monoclinic ZrO2 (space group P2_1/c), F_O-N_O by PBE0 => E_b (F_O (q = +1) + N_O (q = +2) -> (F_O-N_O) (q = +3), energy cost of separating the pair) -0.23 eV, E_b (F_O (q = +1) + N_O (q = -1) -> (F_O-N_O) (q = 0), energy cost of separating the pair) 0.31 eV, E_b (F_O (q = 0) + N_O (q = -1) -> (F_O-N_O) (q = -1), energy cost of separating the pair) 0.19 eV
C15 ZrCo2 (space group Fd-3m), (100) surface plane, terminated by half a plane of Zr, with 2 Co beneath by r²SCAN => E_vac − E_F 3.73 eV